Formula & Space group & Functional & Result \\
\hline
SrMgGa & P4/nmm & r2SCAN & plasma frequency ω$_{p}$ 3.88 eV; root-mean-square Fermi velocity 5.48 ×10⁵ m/s; ρ$_{0λ}$ product 18.6 ×10⁻¹⁶ Ω m²; ħω_p,min 1.84 eV; highest plasma frequency ω$_{p}$ in any direction 4.56 eV; resistivity–mean free path product along the best axis 13.4 ×10⁻¹⁶ Ω m² \\
cubic LaV$_{2}$Al$_{20}$ & Fd$\bar{3}$m, #227 & r2SCAN & occupation n_5d per La atom 2.7; centre of gravity of the occupied La 5d states with respect to the Fermi energy -3.18 eV; occupation n_4f per La atom 0.3; centre of gravity of the occupied La 4f states with respect to the Fermi energy -0.99 eV; occupation n_3d per V atom 4.3; centre of gravity of the occupied V 3d states with respect to the Fermi energy -2.13 eV \\
tetragonal EuPd$_{2}$Sb$_{2}$ & P4/nmm, #129 & r2SCAN & DOS(E$_{F}$) 0.54 per eV per atom \\
orthorhombic LaCuSi$_{2}$ & Cmcm, #63 & r2SCAN & partial DOS of La 5d states at E$_{F}$ per eV and La atom 0.28; partial DOS of La 4f states at E$_{F}$ per eV and La atom 0.11; partial DOS of Cu 3d states at E$_{F}$ per eV and Cu atom 0.065; partial DOS of Si 3p states at E$_{F}$ per eV and Si atom 0.20 \\